ωB97M-V/SMD//B3LYP-D4 with no outer waters run on [Sc(SO₄)(H₂O)₅]⁺ in aqueous solution, pentagonal bipyramidal, singlet, ligand bound by 2 sulfuryl O; ligand, in any protonation state: sulfate finished: Wiberg bond order from Sc to the ligand's sulfuryl O = 0.44, minimum Sc–water Wiberg bond order = 0.32, Sc–H₂O Wiberg bond order (highest value) = 0.36